DFT results

Within r²SCAN, triclinic Au2 Cu1 Ga3 Sn3 Zr3 (P1̄, triclinic) (-3% biaxial strain in the (010) plane) (remark: without LO-TO splitting) is found to have an ω_max(Γ) of 240 1/cm.

tetragonal Al1 B2 N2 P1 (I4̄m2, tetragonal) (+3% uniaxial strain along [110]) was studied in r²SCAN (remark: without LO-TO splitting), where its ω_max(Γ) equals 940 1/cm.

orthorhombic intermetallic Hf₂Mo (Cmcm, orthorhombic) (-1% uniaxial strain along [010]) was studied in r²SCAN (remark: without LO-TO splitting), where its ω_max(Γ) equals 194 1/cm.

Within GGA-PBEsol, triclinic B3 K1 S5 (P1, triclinic) (remark: without LO-TO splitting) is found to have an ω_max(Γ) of 961 1/cm.

ZnPbP2 (I-42d) was studied in GGA-PBEsol (remark: without LO-TO splitting), where its ω_max(Γ) equals 334 1/cm.

Within GGA-PBEsol, AlGaNP (P1) (+0.75% uniaxial strain along [100]) (remark: without LO-TO splitting) is found to have an ω_max(Γ) of 658 1/cm.

Al2Ge (P63/mmc) was studied in HSE06+D3(BJ) (remark: without LO-TO splitting), where its ω_max(Γ) equals 437 1/cm.

Within HSE, Sr2PbO4-type Cd₂SnO₄ (+2.4% shear strain between [001] and [010]) (remark: without LO-TO splitting) is found to have an ω_max(Γ) of 625 1/cm.